crystal	case	functional	remark	result
aqueous oxidation of the Ge-Ge bond of Ge(OGeH3)(GeH3)2-GeH3 (a cluster model of germanium under its native oxide) by HO2⁻	3 additional explicit water molecules, 1 M etchant, stepwise oxidation	LC-ωPBE-D3(BJ)/SMD//B3LYP-D4	this method missed its lab check; ωB97M-V's barriers for Ge and SiGe are far above those from measured etch rates	Gibbs energy of activation at 25 °C taken as the largest increase from the reactants or any preceding minimum 106.2 kJ/mol; common logarithm of the transition-state theory (TST) rate per bond per second in 1 molar etchant at 25 °C -5.8
Ge–O rupture in Ge(GeH3)3–OGeH3 by HCl in aqueous medium (cluster model, native GeOx)	3 more explicit waters, c(etchant) = 1 mol/L, etchant preassembled, direct reaction with no adduct, alternative to the lowest route found	ωB97M-V/C-PCM//B3LYP-D4	this method missed its lab check	Gibbs energy of activation at 25 °C taken as the largest increase from the reactants or any preceding minimum 29.4 kJ/mol
SiH3-SiH3 silicon cluster model with its Si-Si bond oxidized by H2O2 in aqueous solution	2 additional explicit water molecules, 1 M etchant, stepwise oxidation	r²SCAN-D4/SMD//B3LYP-D4	this method missed its lab check	Gibbs energy of activation at 25 °C taken as the largest increase from the reactants or any preceding minimum 115.3 kJ/mol; common logarithm of the transition-state theory (TST) rate per bond per second in 1 molar etchant at 25 °C -7.4
aqueous HF2⁻ scission of the corner Si-C bond of SiH-CH2 in the Si4(CH2)6 cage cluster (other corners H-terminated), modelling SiC	direct mechanism with no adduct intermediate, 3 additional explicit waters, etchant concentration 1 mol/L	PBE0-D3(BJ)/SMD//B3LYP-D4	this method missed its lab check	Gibbs energy of activation at 25 °C taken as the largest increase from the reactants or any preceding minimum 167.7 kJ/mol; common logarithm of the transition-state theory (TST) rate per bond per second in 1 molar etchant at 25 °C -16.6
Ge–Si bond scission in aqueous GeH2(OH)-SiH3, a molecular model of SiGe, by H2O with the aid of NH3	3 additional explicit waters, etchant concentration 1 mol/L, associative mechanism, alternative to the lowest-energy path located	ωB97M-V/C-PCM//B3LYP-D4	this method missed its lab check; ωB97M-V's barriers for Ge and SiGe are far above those from measured etch rates	Gibbs energy of activation at 25 °C taken as the largest increase from the reactants or any preceding minimum 126.4 kJ/mol
the aqueous cleavage of the Si-Br bond of Si(SiH3)3-Br (a cluster model of silicon after a halogen's etch) by acid hydrolysis with H3O⁺	1 further explicit water, etchant at 1 mol/L, associative path	ωB97M-V/C-PCM//B3LYP-D4	this method missed its lab check; rough, as its top isn't a saddle; with so few waters the barrier may be far off	Gibbs energy of activation at 25 °C taken as the largest increase from the reactants or any preceding minimum 120.3 kJ/mol; common logarithm of the transition-state theory (TST) rate per bond per second in 1 molar etchant at 25 °C -8.3
aqueous SiH2(GeH3)-GeH3 + HF reaction (Si–Ge cleavage, SiGe cluster model)	microsolvated by 6 extra waters, 1 mol/L etchant, associative route	PBE0-D3(BJ)/SMD//B3LYP-D4	this method missed its lab check; rough, as its top isn't a saddle; ωB97M-V's barriers for Ge and SiGe are far above those from measured etch rates	Gibbs energy of activation at 25 °C taken as the largest increase from the reactants or any preceding minimum 98.3 kJ/mol; common logarithm of the transition-state theory (TST) rate per bond per second in 1 molar etchant at 25 °C -4.4
acid hydrolysis of the Si–C bond in the low-k organosilicate cluster model Si(OH)3-CH3 by aqueous H3O⁺	microsolvated with 2 more H2O, 1 mol/L etchant, alternative to the lowest pathway located, D mechanism	LC-ωPBE-D3(BJ)/SMD//B3LYP-D4	this method missed its lab check; probably too high, as the hydronium must stay beside the bond	Gibbs energy of activation at 25 °C taken as the largest increase from the reactants or any preceding minimum 171.4 kJ/mol